{"compound": "NbGaF3", "space_group": "Pm-3m", "method": "DFT-PBEsol", "computed electronic band gap [eV]": 0.00}